## gas-phase dissociative electron attachment e⁻ + TaEtCl2 → TaEtCl⁻ + Cl
CCSD(T)//ωB97X-D3(BJ) results
remark: not checked against measurements; a ground state's spin is unsure
thermodynamic energy threshold E_thr at 0 K: 3.83 eV

## the gas-phase dissociative ionization e⁻ + GeBrI2 → GeI2⁺ + Br + 2 e⁻
PBE0-D3(BJ)//ωB97X-D3(BJ) results
remark: not checked against measurements
thermodynamic energy threshold E_thr at 0 K: 10.64 eV

## gas-phase dissociative ionization e⁻ + BH(OtBu) → B(OtBu) + H⁺ + 2 e⁻
PBE0-D3(BJ)//ωB97X-D3(BJ) results
remark: not checked against measurements
thermodynamic energy threshold E_thr at 0 K: 16.09 eV

## gas-phase ion-pair formation e⁻ + ZnEt(OSiH3) → Zn(OSiH3)⁻ + C2H5⁺ + e⁻
CCSD(T)//ωB97X-D3(BJ) results
remark: not checked against measurements
thermodynamic energy threshold E_thr at 0 K: 9.12 eV